Simulation summary

We ran r²SCAN+rVV10 on Ca$_3$GeS$_4$ in R3m, No. 160 and found that its electron DOS mass is 0.25 m_0, its smallest principal value of the conduction-band effective mass tensor is 0.18 m_0, its effective electron mass m$_n$* in the direction of largest mass is 0.33 m_0, its interband spacing to the next-higher band at the electron band edge is 0.45 eV, its hole density-of-states effective mass is 0.21 m_0 and its minimum eigenvalue of the hole effective-mass tensor is 0.18 m_0.